DFT results

Task: estimate the r2SCAN+SOC result for W2MoTe2Se4 in P3m1.
Answer: spin splitting of the valence band 420 meV and conduction-band spin splitting Δc 19 meV